Q: What does harmonic transition-state theory on RPBE//rev-vdW-DF2 give for the CC(O)CCHO* + O* → CC(O)CCO* + OH* step on the (100) surface of Ir (remark: a much lower path may exist)?
A: The lg(k$_{f}$/s⁻¹) at 200 °C, site-normalised, unit coverages is 2.5, the lg(k$_{f}$/s⁻¹) at 300 °C, site-normalised, unit coverages is 4.5, the lg(k$_{f}$/s⁻¹) at 400 °C, site-normalised, unit coverages is 5.9 and the lg(k$_{rev}$/s⁻¹) at 300 °C, site-normalised, unit coverages is 1.9.

Task: estimate the harmonic transition-state theory on optB88-vdW//rev-vdW-DF2 result for CH$_{3}$OH* → CH$_{3}$* + OH* on Ru(0001) precovered with 5.9 Cl atoms/nm² (1.02 nm² surface supercell) (remark: the same calculation in rev-vdW-DF2 missed its lab check on clean surfaces' barriers).
Answer: log₁₀ of the forward rate constant k$_{f}$ (s⁻¹) at 200 °C -7.2, log₁₀ of the forward rate constant k$_{f}$ (s⁻¹) at 300 °C -3.6, log₁₀ of the forward rate constant k$_{f}$ (s⁻¹) at 400 °C -1.1, lg(k$_{rev}$/s⁻¹) at 300 °C, site-normalised, unit coverages -5.1 and common logarithm of the reaction probability per surface collision from the gas phase at 300 °C, layer blocking not included -12.1

Task: estimate the harmonic transition-state theory on optB88-vdW//rev-vdW-DF2 result for the reaction Rh(hfac)(CO)2* → Rh(CF3C(O)CC(CF3)O)(CO)2* + H* on Rh(211) precovered with 5.6 CH3 per nm² (1.78 nm² cell, hfac: hexafluoroacetylacetonate) (remark: the same calculation in rev-vdW-DF2 missed its lab check on clean surfaces' barriers; may be too fast, as any rise to the separated fragments isn't counted).
Answer: log₁₀ of the forward rate constant k$_{f}$ (s⁻¹) at 200 °C 1.9, log₁₀ of the forward rate constant k$_{f}$ (s⁻¹) at 300 °C 3.7, log₁₀ of the forward rate constant k$_{f}$ (s⁻¹) at 400 °C 5.0 and common logarithm of the reaction probability per surface collision from the gas phase at 300 °C, layer blocking not included -0.1

Q: What does harmonic transition-state theory on r²SCAN+rVV10//rev-vdW-DF2 give for the reaction Mo(PhEt)2* → Mo(PhEt)* + PhEt* on Mo(110) precovered with 9.1 CO per nm² (1.75 nm² cell, PhEt: ethylbenzene) (remark: the same calculation in rev-vdW-DF2 missed its lab check on clean surfaces' barriers; includes a transfer of charge that depends on the cell, and is probably overstated; the path may rise further; only an estimate, as no saddle converged; may be too fast, as any rise to the separated fragments isn't counted)?
A: The log₁₀ of the forward rate constant k$_{f}$ (s⁻¹) at 200 °C is 2.1, the log₁₀ of the forward rate constant k$_{f}$ (s⁻¹) at 300 °C is 3.6 and the log₁₀ of the forward rate constant k$_{f}$ (s⁻¹) at 400 °C is 4.7.

Task: estimate the harmonic transition-state theory on RPBE//rev-vdW-DF2 result for the reaction CuCl* + Al* → AlCl* + Cu* on Al/Cu-terminated θ-CuAl2(101).
Answer: lg(k$_{f}$/s⁻¹) at 200 °C, site-normalised, unit coverages 8.3, lg(k$_{f}$/s⁻¹) at 300 °C, site-normalised, unit coverages 9.0, lg(k$_{f}$/s⁻¹) at 400 °C, site-normalised, unit coverages 9.5 and lg(k$_{rev}$/s⁻¹) at 300 °C, site-normalised, unit coverages 5.4